MoWS2Se2 [Cm, No. 8], +0.5% isotropic strain within the (100) plane / GFN1-xTB (tight binding) / volume 18 Å³ per atom